Computed values

Formula	Symmetry	System	Theory	Remark	Result
zircon-type yttrium vanadate	-	-	SCAN	-	hole eff. mass (directional harmonic avg.) 4.272 m_e
RhPt5	P4/mmm	(001) biaxial strain, ε = +1.5%	PET-OMat-S (machine-learned potential)	-	ΔE vs. the undeformed cell 4.008 meV/atom; average in-plane normal stress (+ tensile, − compressive) 2.692 GPa
AsSe	P21/c	at 4 GPa	r2SCAN+D3(BJ)	-	longest Se bond length in the first coordination shell 2.417 Å; ΔV/V_0 -14.77 %
Y5SbBi4	I4/m	-	MACE-MPA-0 (machine-learned potential)	-	ΔE_f -0.96 eV atom⁻¹
C6H8N8S8	C2/m	at 3 GPa	r2SCAN+D3(BJ)	-	density of states within about 0.4 eV of the Fermi energy 0.121 states/eV per atom
InGa3BP5	R3m	-	MACE-MPA-0 (machine-learned potential)	-	ΔE_f -0.17 eV atom⁻¹
PtCd2Ag2	Cm	-	hybrid DFT (HSE06)	-	cell volume per atom 18.0 Å³ per atom
YSc2Ga3N6	Cm	-	DFT (LDA)	doubtful: it includes the strain energy of another functional's geometry	ΔE_f -1.41 eV atom⁻¹
Ge2SnTe4	C2/m	(001) biaxial strain, ε = -1.6%	DFT (PBEsol)	-	cell volume per atom 28.5 Å³ per atom
C3H6CrN2O6	P21/m	-	DFT (r2SCAN)	doubtful: it includes the strain energy of another functional's geometry	ΔE_f -0.48 eV atom⁻¹
Ni2CuTi5	Imm2	-	DFT (r2SCAN)	-	D_calc 6.121 g/cm3; ⟨d_NN⟩ 2.630 Å; lattice parameter a 3.723 Å; cell length b 3.927 Å; unit cell dimension c 15.60 Å; average distance from the Ti site to its 12 nearest neighbors 2.737 Å
In4GaB2P7	Imm2	(010) biaxial strain, ε = +3%	PET-MAD-S 1.6+D3(BJ) (machine-learned potential)	-	ΔE vs. the undeformed cell 16.66 meV/atom; average in-plane normal stress (+ tensile, − compressive) 4.282 GPa
ZrRh6Au2	Immm	-	SOGGA	-	density of states within about 0.2 eV of the Fermi energy 1.206 states/eV per atom
MgGaSiN3	Cc	(001) biaxial strain, ε = -1%	optB88-vdW	-	computed direct band gap 4.042 eV
FeZn	P4/mmm	-	PBEsol+DMFT	-	largest paramagnetic-state d-shell local moment at long times 1.874 Bohr magnetons; largest instantaneous d-shell magnetic moment 2.313 Bohr magnetons
RbIrSbO6	P312	-	MACE-MPA-0 (machine-learned potential)	-	lowest ω_opt(Γ) (< 0 if imaginary) 53.85 cm-1